First-principles data

Calculations on the reaction O-H* + Ti(NMe2)4 → O-Ti(NMe2)3* + HNMe2 (first ligand exchange) on Si(111), with one OH on each top Si atom (1.15 nm² surface cell) with r2SCAN+rVV10 yield a length of the new titanium–oxygen bond in the reaction product of 1.86 Å.